With r²SCAN with half a core hole, we obtain for an O atom (neighbours Ga at 1.83 Å (which has 4 O), Ga at 1.92 Å (4 O), In at 2.12 Å (5 O); 3.94 Å from the defect) at an O vacancy (charge +2; the missing O was bonded to 1 In and 2 Ga; nearest metals Ga at 1.7 Å, Ga at 1.8 Å, In at 2.1 Å, Ga at 3.0 Å and Ga at 3.2 Å) in amorphous oxide of In and Ga in the atomic ratio 1:1 (remark: such values missed their lab check; a learned potential made the glass) a shift of the onset of the O K-edge absorption (relative to the same atom without the defect) of 0.51 eV and a shift of the centroid of the O K-edge absorption (relative to the same atom without the defect) of -0.22 eV.
Calculations on a gain peak (mostly the As-H stretch of AsH2 bonded to Ge; the higher in wavenumber of 2 such) in the infrared difference spectrum (after less before, reacting groups only, field normal to the surface, 20 cm-1 line width) of the step AsH3(g) → AsH2* + H* (at neighbouring atoms of two dimers in one row (bare Ge and bare Ge)) on pristine Si(001)(2×1) (computational cell 2.4 nm² in area) with r²SCAN+rVV10 (remark: not checked against measurements; this method's intensities are noisy on Si and Ge, and weak ones by twofold or more; the product may have lower forms) yield an infrared intensity gained (per cell, as that of one line of the same height) of 4.4 km/mol.
With r²SCAN+rVV10, we obtain for wurtzite-structure AlN containing 8.33 at.% strontium and 8.33 at.% hafnium relative to total cations (fully relaxed, single Al40Sr4Hf4N48 SQS) a volume per cation site of 22.78 Å³, a c/a ratio of 1.583 and a mean internal parameter u of 0.3851.
With HSE06 (relaxed in HSE06) + transition-state theory with r²SCAN prefactors, we obtain for interstitial hydrogen in amorphous indium gallium zinc oxide (In:Ga:Zn = 4:2:3) (independent structural model 3 with 168 atoms) (remark: a learned potential made the glass; the activation energy is too high, to judge by measurements; corrected for the glass's own relaxation) a log10 of the defect's diffusivity in cm²/s (at 100 °C, Fermi level at the conduction band minimum, with trapping at charge -1) of -18.5, a log10 of the defect's diffusivity in cm²/s (at 200 °C, Fermi level at the conduction band minimum, with trapping at charge -1) of -14.8, a log10 of the defect's diffusivity in cm²/s (at 300 °C, Fermi level at the conduction band minimum, with trapping at charge -1) of -12.3 and a log10 of the defect's diffusivity in cm²/s (at 400 °C, Fermi level at the conduction band minimum, with trapping at charge -1) of -10.6.
Calculations on the initial uptake of MoO2Cl2 with no inhibitor on Ru(0001), with a full layer of H in fcc hollows versus amorphous HfO2 with 6.7 OH per nm² (partial pressure of the precursor: 10 Pa) with transition-state theory on optB88-vdW//r²SCAN+rVV10 (no better than guessing on published processes) (remark: r2SCAN+rVV10 missed its lab check on sticking probabilities; first steps on ideal surfaces, not a film's selectivity; one patch of a glass that a learned potential made; the limits are for a further step that takes 1 s or no time; this approach missed its lab check on selectivity; uptake on H-covered Ru may be too low) yield a lower limit of log10 of the uptake rate on H-covered Ru over that on HfO2 (250 °C) of -16.8, a lower limit of log10 of the uptake rate on H-covered Ru over that on HfO2 (400 °C) of -16.8, a lower limit of log10 of the uptake rate on H-covered Ru over that on HfO2 (550 °C) of -16.8, a upper limit of log10 of the uptake rate on H-covered Ru over that on HfO2 (250 °C) of -10.6, a upper limit of log10 of the uptake rate on H-covered Ru over that on HfO2 (400 °C) of -9.1 and a upper limit of log10 of the uptake rate on H-covered Ru over that on HfO2 (550 °C) of -8.0.
With PBEsol on r²SCAN geometries, we obtain for a recoiling As atom in cubic GaAs (gallium arsenide) (space group F-43m) (E_recoil = 14.3 eV, single run, T = 0 K, N = 144 atoms, CN = 4 (Ga), PKA direction [0.75 0.4 1], 54° off the PKA→Ga bond vector, impact parameter b = 1.3 Å to As 3.8 Å ahead) (remark: not checked against measurements) an energy stored in the relaxed damage of 2.29 eV.
Calculations on an In atom (bonded to 6 O at 2.12 to 2.49 Å) in a-InGaZnO4 (cooling rate 3 K/ps) (non-defective cell, melt-quench realization 1) with r2SCAN meta-GGA (remark: such values missed their lab check, which had only other elements; a learned potential made the glass) yield a quadrupole coupling C_Q of ¹¹⁵In of -193 MHz and a field-gradient asymmetry η of 0.89.
Calculations on a surface Mg atom (bonded to 5 O, and to O of the adsorbate; level with the adsorbate-free surface's top heavy atom) beside intact adsorbed H2O on clean MgO(100) surface (areal coverage of 0.71 per square nanometer) with r²SCAN ΔSCF on r²SCAN+rVV10 geometries yield a core-level Mg 2p3/2 binding-energy shift (relative to the substrate's own line) of 0.60 eV, an initial-state part of the Mg 2p3/2 shift (relative to the substrate's own line) of 0.33 eV and a final-state (screening) part of the Mg 2p3/2 shift (relative to the substrate's own line) of 0.27 eV.